Crystal, Symmetry, Theory, Electronic DOS in a window of about ±0.2 eV centered on the Fermi energy [states/eV per atom]
Mg₃LiAg₂, P4/mmm, HSE06, 0.257